Relaxed structures from a DFT study of interstitial H in amorphous In-Hf-Zn oxide (In:Hf:Zn = 3:1:2)

They can include metastable forms and reference structures, such as a clean host or a free molecule. Learned potentials proposed many of the starting structures, and made any amorphous part.

A periodic cell (HHf10In30O85Zn20, charge -1), relaxed in HSE06:
146
Lattice="12.2085 0 0 0 12.2085 0 0 0 12.2085" pbc="T T T"
Zn 5.141 8.29 0.067
O 5.442 11.614 0.128
O 10.302 1.161 0.189
O 5.442 6.287 0.235
O 7.178 1.914 0.444
Zn 9.056 5.621 0.544
O 6.918 8.972 0.518
O 12.107 11.256 0.504
O 0.253 5.591 0.647
H 3.695 5.981 0.735
Zn 7.389 0.015 0.872
Zn 3.704 3.161 0.925
O 2.807 5.609 0.871
O 0.524 8.374 0.851
O 2.89 11.01 1.021
O 3.654 1.238 1.101
Zn 0.644 3.777 1.201
O 9.458 9.045 1.545
O 5.346 3.781 1.672
In 2.506 9.054 1.733
O 7.893 4.561 1.751
O 0.504 1.213 1.907
O 4.779 9.593 2.02
In 11.254 9.99 2.02
Hf 4.726 11.727 2.024
Hf 6.094 5.67 2.117
Hf 10.62 1.128 2.212
In 11.994 6.87 2.231
O 10.063 6.091 2.306
Zn 1.677 11.948 2.26
O 11.329 3.283 2.357
O 6.782 11.303 2.45
Hf 6.919 2.802 2.576
O 2.268 3.371 2.588
O 7.238 7.244 2.6
Hf 6.706 9.3 2.592
O 8.873 2.023 2.675
Zn 2.633 5.335 2.816
Zn 9.72 4.256 2.909
O 5.564 1.292 3.043
O 0.93 10.285 2.989
O 10.146 11.53 2.964
Zn 3.611 1.974 3.321
O 4.386 6.016 3.286
In 9.194 7.623 3.408
O 3.29 12.181 3.473
O 1.02 5.981 3.609
O 11.223 8.39 3.59
In 0.578 2.711 3.827
O 6.431 4.549 3.845
In 3.78 7.972 4.002
O 8.202 9.339 4.122
O 11.114 1.405 4.305
O 5.643 8.833 4.341
O 7.265 2.483 4.712
O 9.469 4.036 4.825
In 0.654 9.458 4.838
Zn 4.627 4.521 4.869
In 9.459 10.738 4.902
In 9.191 1.87 4.979
O 1.557 1.357 5.141
O 4.15 2.497 5.176
In 5.897 1.136 5.274
O 8.396 6.799 5.43
In 2.971 12.091 5.529
O 0.419 3.727 5.618
In 7.597 4.798 5.578
Zn 7 8.254 5.572
Zn 12.037 0.476 5.74
In 0.91 5.811 5.675
O 2.559 10.088 5.66
O 11.428 10.792 5.669
O 8.351 0.07 5.803
O 2.892 4.906 5.856
O 3.935 7.449 6.025
O 0.661 7.899 6.109
O 4.973 11.684 6.087
Zn 10.737 3.871 6.322
O 5.58 5.138 6.501
O 9.343 9.221 6.645
In 2.391 2.91 6.651
O 11.233 5.672 6.807
In 4.193 9.411 6.885
O 10.066 2.038 6.958
In 9.797 7.158 7.062
O 6.278 8.864 7.339
O 6.301 1.687 7.401
O 2.955 0.925 7.521
O 7.939 3.942 7.468
Hf 3.723 6.081 7.495
O 0.284 0.503 7.574
Zn 11.084 10.293 7.648
O 1.623 6.104 7.796
In 8.329 0.916 7.889
In 5.897 3.679 7.998
Hf 0.951 8.086 8.121
In 8.055 9.934 8.071
In 4.946 0.228 8.154
O 0.803 10.135 8.217
O 3.796 3.886 8.268
O 3.111 8.116 8.312
O 1.064 3.203 8.396
O 11.159 8.124 8.449
O 9.636 11.359 8.447
Zn 0.095 5.007 8.509
O 3.589 10.802 8.494
In 11.412 1.935 8.63
O 6.881 11.544 8.652
O 8.957 6.399 8.813
Hf 1.693 11.937 8.776
O 5.194 6.334 9.027
O 10.753 3.824 9.111
Zn 6.244 7.927 9.191
In 8.705 4.409 9.351
O 9.017 1.544 9.797
O 7.744 9.027 9.919
O 11.841 0.369 10.046
In 2.437 3.299 9.983
O 6.591 3.869 10.029
Zn 10.421 7.072 9.991
In 3.173 9.185 10.109
O 5.103 0.689 10.188
O 2.148 1.172 10.35
O 12.089 5.954 10.286
O 1.178 8.201 10.256
O 2.709 5.442 10.419
O 5.179 9.177 10.449
In 9.895 11.881 10.535
O 2.006 10.851 10.624
In 6.384 10.887 10.612
In 4.896 5.205 10.739
O 10.451 9.818 10.943
Zn 11.348 4.292 11.049
Zn 5.908 2.256 11.128
O 4.16 3.296 11.253
In 0.274 9.775 11.326
O 9.421 4.196 11.426
In 3.513 0.101 11.543
O 0.643 3.09 11.574
Hf 1.53 6.558 11.56
O 9.352 7.127 11.619
O 8.222 11.221 11.64
Zn 8.863 2.353 11.701
In 0.32 1.019 11.9
Hf 8.755 8.994 11.864
O 3.113 8.098 12.037

A periodic cell (Hf10In30O85Zn20), relaxed in r2SCAN:
145
Lattice="12.2085 0 0 0 12.2085 0 0 0 12.2085" pbc="T T T"
O 5.715 6.238 0.097
O 10.311 1.137 0.188
O 5.388 11.478 0.181
O 7.175 1.897 0.475
O 12.105 5.732 0.489
O 12.161 11.206 0.52
Zn 9.037 5.601 0.575
O 6.852 9.016 0.637
O 2.373 5.025 0.792
O 0.66 8.324 0.799
Zn 3.572 3.327 0.924
Zn 7.32 12.191 0.891
O 2.87 11.204 1.009
O 3.807 1.363 1.077
Zn 0.632 3.991 1.068
In 2.525 9.217 1.385
O 9.622 8.911 1.485
O 5.331 3.845 1.597
O 0.525 1.196 1.941
O 7.883 4.612 1.856
In 11.291 9.998 2.029
Hf 5.978 5.768 2.079
Hf 4.662 11.901 2.06
Hf 10.611 1.17 2.21
In 11.983 6.917 2.216
O 11.42 3.346 2.294
O 10.071 6.09 2.353
O 4.408 9.526 2.438
Zn 1.627 11.924 2.367
Hf 6.887 2.896 2.532
O 6.642 11.308 2.482
O 8.871 2.072 2.672
Zn 2.691 5.398 2.694
O 7.154 7.291 2.658
Hf 6.58 9.321 2.714
O 4.232 6.576 2.847
O 2.464 3.417 2.933
Zn 9.781 4.255 2.921
O 1.118 10.1 2.937
O 10.189 11.549 2.941
O 5.562 1.346 3.103
In 9.16 7.623 3.383
O 3.236 0.059 3.502
Zn 3.702 2.061 3.472
O 1.304 6.461 3.577
O 11.223 8.443 3.623
In 0.663 2.671 3.768
O 6.149 4.662 3.857
O 8.254 9.438 3.899
In 3.937 8.185 4.167
O 11.11 1.459 4.277
O 5.777 8.994 4.606
O 7.223 2.619 4.692
O 9.474 4.075 4.829
In 0.622 9.407 4.841
In 9.446 10.759 4.891
In 9.167 1.944 4.954
Zn 4.611 4.314 5.011
O 1.529 1.302 5.234
In 6.037 1.046 5.298
O 4.208 2.344 5.383
O 8.411 6.768 5.369
O 2.756 9.872 5.397
O 0.424 3.771 5.52
In 7.54 4.793 5.551
In 0.977 5.826 5.599
O 11.433 10.824 5.646
In 2.993 12.015 5.553
O 8.261 0.13 5.719
Zn 7.198 8.329 5.712
Zn 11.959 0.595 5.788
O 2.926 4.855 5.825
O 3.984 7.367 6.042
O 0.664 7.89 6.148
O 4.992 11.618 6.115
Zn 10.774 3.865 6.299
O 9.069 9.158 6.469
O 5.584 5.088 6.56
In 2.385 2.856 6.67
O 11.257 5.677 6.762
O 10.151 1.965 6.909
In 4.297 9.342 6.949
In 9.805 7.149 7.014
O 6.338 1.63 7.415
O 7.961 3.861 7.439
Hf 3.727 6.025 7.538
O 6.32 8.802 7.46
O 0.193 0.355 7.637
O 2.927 0.826 7.569
Zn 11.323 10.687 7.676
O 1.621 6.027 7.753
In 8.351 0.916 7.891
In 5.896 3.614 8.022
In 4.977 0.177 8.165
Hf 0.891 7.975 8.168
In 8.137 9.885 8.15
O 0.896 10.059 8.206
O 3.759 3.828 8.256
O 3.096 8.039 8.293
O 1.011 3.116 8.37
Zn 0.072 4.947 8.437
O 11.095 8.118 8.449
O 9.677 11.345 8.422
O 3.628 10.733 8.509
In 11.359 1.897 8.717
O 6.944 11.518 8.676
O 8.856 6.44 8.763
Hf 1.721 11.889 8.832
O 5.208 6.275 9.041
O 10.709 3.843 9.074
Zn 6.36 7.793 9.209
In 8.656 4.436 9.336
O 9.141 1.52 9.786
In 2.388 3.303 9.985
O 6.607 3.804 10.034
Zn 10.345 7.077 9.97
O 7.766 8.993 9.987
O 11.875 0.255 10.097
In 3.204 9.108 10.08
O 5.175 0.648 10.212
O 12.101 5.97 10.166
O 1.209 8.174 10.28
O 2.135 1.155 10.368
O 2.707 5.452 10.353
O 5.216 9.096 10.42
O 2.057 10.79 10.648
In 6.369 10.847 10.628
In 9.891 11.844 10.59
In 4.872 5.157 10.766
Zn 11.276 4.357 11.017
O 10.408 9.774 10.956
Zn 5.892 2.265 11.184
O 4.142 3.241 11.214
In 0.24 9.767 11.254
O 9.366 4.185 11.431
In 3.563 0.175 11.539
O 0.559 3.097 11.49
Hf 1.477 6.465 11.555
O 9.255 7.074 11.584
Zn 8.864 2.337 11.698
O 8.205 11.198 11.696
In 0.346 1.022 11.927
Hf 8.719 8.95 11.919
O 3.223 7.959 12.049
Zn 5.265 8.115 12.138
